Computed values

Task: estimate the r²SCAN+rVV10 result for P-3m1 CaCd2Sb2(10-11) on F-43m InSb(110), fit 3.
Answer: work of separation (WoS) 0.366 J m⁻², shortest nearest-neighbor distance across the interface 2.72 Å and potential step due to the interface dipole -0.492 eV

Task: estimate the r²SCAN+rVV10 result for a Li₂CN₂(101)/trigonal SiO₂(011̄1) junction.
Answer: work of separation (WoS) 1.28 J m⁻², shortest nearest-neighbor distance across the interface 1.71 Å and potential step due to the interface dipole -1.63 eV

Q: What does r²SCAN+rVV10 give for MoSTe/GeBi₂Te₄ bilayer (remark: unreliable, as it has next to no gap)?
A: The interlayer binding energy per unit area is 16.1 meV Å⁻², the vertical distance between the layers is 3.79 Å and the interface dipole barrier is -0.0977 eV.

Q: What does r²SCAN+rVV10 with HSE06 band edges give for Fd-3m Si(110) on F-43m GaAs(100), fit 2?
A: The VBM of Si relative to GaAs is 0.120 eV and the CBM of Si relative to GaAs is -0.0701 eV.
Experimentally, the interface of Si with GaAs has a valence band offset of 0.05 eV (Si's edge is the higher, Si overlayer on f substrate, photoemission) and a conduction band offset of 0.19 eV (in size, (110) face, amorphous Si on GaAs(110), photoemission).

Task: estimate the r²SCAN+rVV10 result for a Re(0001)/V₆Si₅(010) junction.
Answer: work of separation (WoS) 4.87 J m⁻², shortest nearest-neighbor distance across the interface 2.38 Å and work function of Re minus that of V₆Si₅ 0.251 eV

Task: estimate the r²SCAN+rVV10 result for P-3m1 Ta2C(01-11) on Fm-3m Ir2P(110), fit 4.
Answer: work of separation (WoS) 3.90 J m⁻², shortest nearest-neighbor distance across the interface 2.20 Å and work function of Ta₂C minus that of Ir₂P -0.561 eV

Task: estimate the r2SCAN result for Ni₂Rh (space group Cmcm).
Answer: density 10.28 g/cm^3, energy relative to competing phases 8 meV atom⁻¹, cohesive energy Ec 4.91 eV/atom and density of states at the Fermi level 0.84 per eV per atom

Task: estimate the r²SCAN+rVV10 result for a TaN(112̄0) [P6̄m2]/Nb₅Si₃(100) junction, fit 4.
Answer: work of separation (WoS) 3.82 J m⁻², shortest nearest-neighbor distance across the interface 2.11 Å and work function of TaN minus that of Nb₅Si₃ 0.703 eV

Q: What does r²SCAN+rVV10 give for R-3m PdCoO2(01-12) on Im-3m Cs(110)?
A: The work of separation (WoS) is 1.09 J m⁻², the shortest nearest-neighbor distance across the interface is 2.75 Å and the work function of PdCoO₂ minus that of Cs is 2.84 eV.

Q: What does r²SCAN+rVV10 give for I41/a ZrGeO4(112) on F-43m CdTe(110)?
A: The work of separation (WoS) is 0.573 J m⁻², the shortest nearest-neighbor distance across the interface is 2.20 Å and the potential step due to the interface dipole is 0.785 eV.

Q: What does r²SCAN+rVV10 give for a CuAu₃(111)/GaAsO₄(0001) junction (remark: this method failed a lab check: work of separation)?
A: The work of separation (WoS) is 1.09 J m⁻².

Q: What does r²SCAN+rVV10 with HSE06 band edges give for CaGa₂As₂(101̄4) contacted by NiS(101̄1) (remark: this method failed a lab check: a barrier's change between two metals on one substrate)?
A: The ΦBn is 1.10 eV and the ΦBp is -0.699 eV.

Q: What does r²SCAN+rVV10 give for Pc Ag2ZnSiS4(010) on P21/c Ba2TiO4(001)?
A: The work of separation (WoS) is 0.835 J m⁻², the shortest nearest-neighbor distance across the interface is 1.90 Å and the potential step due to the interface dipole is 1.88 eV.

Task: estimate the r²SCAN+rVV10 with HSE06 band edges result for the SrBi₂Ta₂O₉(100)/Mg₂Ge(111) heterojunction.
Answer: VBM of SrBi₂Ta₂O₉ relative to Mg₂Ge -3.31 eV and CBM of SrBi₂Ta₂O₉ relative to Mg₂Ge 0.00285 eV

Task: estimate the r²SCAN+rVV10 result for a Ta₂B(001)/Sr₃Sn₂O₇(100) junction (remark: this method failed a lab check: work of separation).
Answer: work of separation (WoS) 1.27 J m⁻²

Task: estimate the r²SCAN+rVV10 with HSE06 band edges result for the MnF₂(100)/Ca₃SiO(001) heterojunction.
Answer: VBM of MnF₂ relative to Ca₃SiO -3.15 eV and CBM of MnF₂ relative to Ca₃SiO 1.11 eV

Q: What does r²SCAN+rVV10 with HSE06 band edges give for CdGeAs₂(110) contacted by Cu(110), fit 2 (remark: this method failed a lab check: a barrier's change between two metals on one substrate)?
A: The ΦBn is 0.0139 eV and the ΦBp is 0.440 eV.

Q: What does r²SCAN+rVV10 with HSE06 band edges give for the ThOS(001)/Sc₂Te₃(001) heterojunction?
A: The VBM of ThOS relative to Sc₂Te₃ is -2.23 eV and the CBM of ThOS relative to Sc₂Te₃ is -0.713 eV.

Q: What does r²SCAN with HSE06 band edges give for the Hf₃Sb–SiO₂ interface (remark: a learned potential made the glass; doubtful)?
A: The ΦBp is 5.21 eV.

Q: What does r²SCAN with HSE06 band edges give for the InAlAs₂(001)–Ho interface (remark: this method failed a lab check: a barrier's change between two contacts on one III–V crystal; this method failed a lab check: a barrier's change between two nitrides or other such compounds on Si or Ge; 4f levels left out)?
A: The ΦBn is 0.284 eV and the ΦBp is 1.08 eV.

Q: What does r2SCAN give for Zn on CdSe(000-1)?
A: The interfacial energy per unit area (γ_int) is 0.0931 J m⁻².

Task: estimate the r²SCAN+rVV10 result for Sb₂Si₂Ti₅ (space group Cmce).
Answer: shear modulus μ 53 GPa and Young modulus 139 GPa

Task: estimate the r2SCAN result for anti-Ruddlesden–Popper As₂Ca₄O (space group I4/mmm).
Answer: shear modulus μ 46 GPa and Young modulus 111 GPa

Task: estimate the r²SCAN+rVV10 with HSE06 band edges result for the rhombohedral Al₂O₃(011̄2)/AlGaN₂(010) [wurtzite (10-10)] heterojunction.
Answer: VBM of Al₂O₃ relative to AlGaN₂ -1.56 eV and CBM of Al₂O₃ relative to AlGaN₂ 2.25 eV